DFT results

Compound & Method & Valence offset (film less substrate) [eV] & Conduction offset (film less substrate) [eV] \\
\hline
Cmc21 ZrGeTe4(010) on Fd-3m La2Zr2O7(110) & r2SCAN+rVV10 with HSE06 band edges & 2.03 & -2.88 \\